## hexagonal Ta2Ni3Si (P6_3/mmc)
r2SCAN, from the optical spectrum results
plasma energy of the free electrons: 3.42 eV

## tetragonal CsCu3SeS2 (P4_2/mmc)
r2SCAN, from the optical spectrum results
plasma energy of the free electrons: 2.66 eV

## Nd14Cu2P6S7 (Pmmm)
r2SCAN, from the optical spectrum results
plasma energy of the free electrons: 3.56 eV

## tetragonal LiBaO (P4/nmm)
r2SCAN, from the optical spectrum results
plasma energy of the free electrons: 2.38 eV